Calculated properties

When Ta3Sn (Pm-3n, No. 223) is calculated with WC, the formation enthalpy is -0.1 eV/atom.